Formula & Case & Functional & Remark & d33 piezoelectric coefficient [pm/V] & d31 piezoelectric coefficient [pm/V] & d32 piezoelectric coefficient [pm/V] & d15 piezoelectric coefficient [pm/V] & d24 piezoelectric coefficient [pm/V] & Effective thin-film piezoelectric constant d33,f, clamped in plane, along c [pm/V] \\
\hline
polar Pca2₁ phase of Hf$_{0.5}$Zr$_{0.5}$O$_{2}$ with 12.5 cat.% Y and 6.25 cat.% Mo & stress-free, one Hf$_{13}$Zr$_{13}$Y$_{4}$Mo$_{2}$O$_{64}$ SQS, monodomain, 1 = long axis, 3 = polarization direction with fluorite as the nonpolar reference & r²SCAN+rVV10 & not checked against measurements & -3.2 & -5.0 & -2.3 & -4.1 & 8.4 & -5.28 \\